Mo1 Se4 W1 (space group P-6m2)
functional: GFN1-xTB (tight binding)
remark: doubtful: it relaxed to a cell whose proportions differ from the given one's by over 8%
cell volume per atom: 19.3 Å3/atom